DFT results

Compound	System	Theory	Remark	Core-level O 1s binding-energy shift (relative to its element's mean in the defect-free film) [eV]
non-crystalline InGaZnO$_4$	O atom (neighbours Ga at 1.81 Å (which has 4 O), In at 2.06 Å (6 O), In at 2.10 Å (5 O)), defect-free, quenched sample 8	r2SCAN ΔSCF	not checked against measurements; a learned potential made the glass	-0.27